{"formula": "Cl6Ga2InY", "sg": "R3", "xc": "HSE06", "calculated least direct gap [eV]": 3.89, "calculated band gap with spin-orbit coupling [eV]": 3.73}